DFT results

With r2SCAN, we obtain for RhMgCa3 (C2/m) a Rh 4d electron count per atom (filled states) of 9.1 and a Rh 4d-band center vs. EF (occupied states) of -1.90 eV.

With r2SCAN, we obtain for SrCa2Ga2 (P4/mbm) a Ga 4s electron count per atom (filled states) of 1.5, a Ga 4s-band center vs. EF (occupied states) of -5.79 eV, a Ga 4p electron count per atom (filled states) of 3.0 and a Ga 4p-band center vs. EF (occupied states) of -1.34 eV.

Calculations on Rb2Cu2US4 (C2/m) with r2SCAN yield a Rb 4p electron count per atom (filled states) of 6.0, an occupied Rb 4p band center relative to the valence band maximum of -12.09 eV, a Cu 3d electron count per atom (filled states) of 9.7, an occupied Cu 3d band center relative to the valence band maximum of -2.48 eV, a U 6d electron count per atom (filled states) of 2.4 and a U 5f electron count per atom (filled states) of 2.9.

Calculations on C18H34B2FeN2 (P-1) with r2SCAN+rVV10 yield a N 2p electron count per atom (filled states) of 3.0, an occupied N 2p band center relative to the valence band maximum of -6.94 eV, a H 1s electron count per atom (filled states) of 0.7, an occupied H 1s band center relative to the valence band maximum of -6.25 eV, a Fe 3d electron count per atom (filled states) of 6.7 and an occupied Fe 3d band center relative to the valence band maximum of -0.59 eV.

With r2SCAN, we obtain for Fe2TaTi3 (P4/mmm) a Ti 3d electron count per atom (filled states) of 2.9, a Ti 3d-band center vs. EF (occupied states) of -1.96 eV, a Ta 5d electron count per atom (filled states) of 4.2, a Ta 5d-band center vs. EF (occupied states) of -1.79 eV, a Fe 3d electron count per atom (filled states) of 7.0 and a Fe 3d-band center vs. EF (occupied states) of -1.89 eV.

Calculations on Mn4Ni8Ga3Ge (R-3m) with r2SCAN yield a Mn 3d electron count per atom (filled states) of 5.6, a Mn 3d-band center vs. EF (occupied states) of -3.03 eV, a Ni 3d electron count per atom (filled states) of 8.9, a Ni 3d-band center vs. EF (occupied states) of -2.37 eV, a Ga 4s electron count per atom (filled states) of 1.3 and a Ga 4s-band center vs. EF (occupied states) of -7.88 eV.

With r2SCAN+U, we obtain for Np2CaBa3O9 (C2) an O 2p electron count per atom (filled states) of 4.9 and an occupied O 2p band center relative to the valence band maximum of -2.97 eV.

Calculations on Sc6Ge2Se3S (C2/m) with r2SCAN yield a Se 4p electron count per atom (filled states) of 4.8, a Se 4p-band center vs. EF (occupied states) of -4.71 eV, a S 3p electron count per atom (filled states) of 4.8 and a S 3p-band center vs. EF (occupied states) of -5.39 eV.

Calculations on InPd5Mg2Si2 (P4/mbm) with r2SCAN yield a Pd 4d electron count per atom (filled states) of 9.4, a Pd 4d-band center vs. EF (occupied states) of -3.75 eV, an In 5s electron count per atom (filled states) of 1.2, an In 5s-band center vs. EF (occupied states) of -6.48 eV, an In 5p electron count per atom (filled states) of 2.4 and an In 5p-band center vs. EF (occupied states) of -3.18 eV.

Calculations on monoclinic lithium zirconate with r2SCAN yield a Zr 4d electron count per atom (filled states) of 1.8, an occupied Zr 4d band center relative to the valence band maximum of -2.75 eV, an O 2p electron count per atom (filled states) of 5.1 and an occupied O 2p band center relative to the valence band maximum of -1.65 eV.

Calculations on Ga3Ni4La2 (Cmce) with r2SCAN yield a Ga 4s electron count per atom (filled states) of 1.2, a Ga 4s-band center vs. EF (occupied states) of -6.75 eV, a Ga 4p electron count per atom (filled states) of 2.3 and a Ga 4p-band center vs. EF (occupied states) of -2.92 eV.

With r2SCAN, we obtain for Ni9ZrY2 (R-3m) an Y 4d electron count per atom (filled states) of 2.4, an Y 4d-band center vs. EF (occupied states) of -2.63 eV, a Zr 4d electron count per atom (filled states) of 3.0, a Zr 4d-band center vs. EF (occupied states) of -2.62 eV, a Ni 3d electron count per atom (filled states) of 8.8 and a Ni 3d-band center vs. EF (occupied states) of -2.05 eV.

With r2SCAN+rVV10, we obtain for Tl3GeTe3 (P-1) a Tl 6s electron count per atom (filled states) of 1.9, an occupied Tl 6s band center relative to the valence band maximum of -4.97 eV, a Tl 6p electron count per atom (filled states) of 1.1, a Ge 4s electron count per atom (filled states) of 1.4, an occupied Ge 4s band center relative to the valence band maximum of -9.21 eV and a Ge 4p electron count per atom (filled states) of 2.5.

Calculations on Mg2GaSn3 (P4/mmm) with r2SCAN yield a Ga 4s electron count per atom (filled states) of 1.5, a Ga 4s-band center vs. EF (occupied states) of -5.14 eV, a Ga 4p electron count per atom (filled states) of 1.9, a Ga 4p-band center vs. EF (occupied states) of -4.16 eV, a Sn 5s electron count per atom (filled states) of 1.7 and a Sn 5s-band center vs. EF (occupied states) of -6.89 eV.

With r2SCAN+rVV10, we obtain for C32H36Br2N4 (P-1) a Br 4p electron count per atom (filled states) of 5.0 and an occupied Br 4p band center relative to the valence band maximum of -3.16 eV.

Calculations on TiCu2AgS4 (I-42m) with r2SCAN yield an Ag 4d electron count per atom (filled states) of 9.7, an Ag 4d-band center vs. EF (occupied states) of -3.46 eV, a Cu 3d electron count per atom (filled states) of 9.6, a Cu 3d-band center vs. EF (occupied states) of -2.04 eV, a Ti 3d electron count per atom (filled states) of 2.6 and a Ti 3d-band center vs. EF (occupied states) of -2.36 eV.

Calculations on Ba2SrCa7 (Cmmm) with r2SCAN yield a Ba 5p electron count per atom (filled states) of 6.0 and a Ba 5p-band center vs. EF (occupied states) of -14.63 eV.

Calculations on Rb2C6O4Br2·2H2O (P2_1/c) with r2SCAN+rVV10 yield a Rb 4p electron count per atom (filled states) of 6.0, an occupied Rb 4p band center relative to the valence band maximum of -9.65 eV, a H 1s electron count per atom (filled states) of 0.4, an occupied H 1s band center relative to the valence band maximum of -7.68 eV, a C 2p electron count per atom (filled states) of 2.2 and an occupied C 2p band center relative to the valence band maximum of -5.66 eV.

Calculations on PtLa8Ge5 (I-4) with r2SCAN yield a La 5d electron count per atom (filled states) of 2.0, a La 5d-band center vs. EF (occupied states) of -1.89 eV, a La 4f electron count per atom (filled states) of 0.2, a La 4f-band center vs. EF (occupied states) of -1.34 eV, a Pt 5d electron count per atom (filled states) of 8.9 and a Pt 5d-band center vs. EF (occupied states) of -3.53 eV.

With r2SCAN+rVV10, we obtain for Cs2TcCl2F4 (C2/m) a Cs 5p electron count per atom (filled states) of 6.0, an occupied Cs 5p band center relative to the valence band maximum of -6.75 eV, a Tc 4d electron count per atom (filled states) of 4.7, an occupied Tc 4d band center relative to the valence band maximum of -3.11 eV, a Cl 3p electron count per atom (filled states) of 5.5 and an occupied Cl 3p band center relative to the valence band maximum of -2.23 eV.

With r2SCAN, we obtain for AlPt9Nb2 (P4/mmm) a Nb 4d electron count per atom (filled states) of 4.0, a Nb 4d-band center vs. EF (occupied states) of -4.34 eV, a Pt 5d electron count per atom (filled states) of 8.9, a Pt 5d-band center vs. EF (occupied states) of -4.31 eV, an Al 3p electron count per atom (filled states) of 2.2 and an Al 3p-band center vs. EF (occupied states) of -5.32 eV.

With r2SCAN, we obtain for Co4CuGa11 (P2/m) a Ga 4p electron count per atom (filled states) of 2.1 and a Ga 4p-band center vs. EF (occupied states) of -4.30 eV.

Calculations on SnLa2O2Se3 (Pnma) with r2SCAN yield a La 5d electron count per atom (filled states) of 1.2, an occupied La 5d band center relative to the valence band maximum of -2.58 eV, a La 4f electron count per atom (filled states) of 0.2, an occupied La 4f band center relative to the valence band maximum of -1.77 eV, a Sn 5s electron count per atom (filled states) of 1.3 and an occupied Sn 5s band center relative to the valence band maximum of -7.90 eV.

With r2SCAN, we obtain for Ca4Sb6O19 (I23) a Sb 5s electron count per atom (filled states) of 0.7, an occupied Sb 5s band center relative to the valence band maximum of -8.02 eV, a Sb 5p electron count per atom (filled states) of 1.1, an occupied Sb 5p band center relative to the valence band maximum of -4.58 eV, an O 2p electron count per atom (filled states) of 5.1 and an occupied O 2p band center relative to the valence band maximum of -2.20 eV.

With r2SCAN+U, we obtain for KCr(C2O4)2·2H2O (C2/m) a C 2p electron count per atom (filled states) of 1.9, an occupied C 2p band center relative to the valence band maximum of -6.50 eV, an O 2p electron count per atom (filled states) of 4.8 and an occupied O 2p band center relative to the valence band maximum of -3.86 eV.

With r2SCAN, we obtain for RbTl2GaF6 (P21/c) a Rb 4p electron count per atom (filled states) of 5.9, an occupied Rb 4p band center relative to the valence band maximum of -7.93 eV, a Tl 6s electron count per atom (filled states) of 1.8, an occupied Tl 6s band center relative to the valence band maximum of -1.74 eV, a Tl 6p electron count per atom (filled states) of 0.4 and an occupied Tl 6p band center relative to the valence band maximum of -2.33 eV.

With r2SCAN, we obtain for Al2Sr5Si7 (C2/m) an Al 3p electron count per atom (filled states) of 2.4, an Al 3p-band center vs. EF (occupied states) of -3.66 eV, a Si 3p electron count per atom (filled states) of 3.3 and a Si 3p-band center vs. EF (occupied states) of -2.97 eV.

Calculations on CuAs (P6_3/mmc) with r2SCAN yield a Cu 3d electron count per atom (filled states) of 9.6, a Cu 3d-band center vs. EF (occupied states) of -3.72 eV, an As 4s electron count per atom (filled states) of 1.8, an As 4s-band center vs. EF (occupied states) of -11.12 eV, an As 4p electron count per atom (filled states) of 3.7 and an As 4p-band center vs. EF (occupied states) of -3.80 eV.

Calculations on C14 Laves phase Mg2Dy (P6_3/mmc) with r2SCAN yield a Dy 5d electron count per atom (filled states) of 2.5 and a Dy 5d-band center vs. EF (occupied states) of -1.17 eV.

With r2SCAN, we obtain for Cs2SrSe2O6 (R-3m) a Cs 5p electron count per atom (filled states) of 6.0, an occupied Cs 5p band center relative to the valence band maximum of -6.77 eV, a Se 4p electron count per atom (filled states) of 2.2, an occupied Se 4p band center relative to the valence band maximum of -4.52 eV, an O 2p electron count per atom (filled states) of 5.0 and an occupied O 2p band center relative to the valence band maximum of -2.16 eV.

With r2SCAN, we obtain for Zn3CoHf (P2_1/m) a Hf 5d electron count per atom (filled states) of 3.5, a Hf 5d-band center vs. EF (occupied states) of -2.49 eV, a Co 3d electron count per atom (filled states) of 8.1, a Co 3d-band center vs. EF (occupied states) of -1.67 eV, a Zn 3d electron count per atom (filled states) of 10 and a Zn 3d-band center vs. EF (occupied states) of -7.60 eV.

With r2SCAN, we obtain for RbYS2O8 (P2/c) an O 2p electron count per atom (filled states) of 4.9 and an occupied O 2p band center relative to the valence band maximum of -2.63 eV.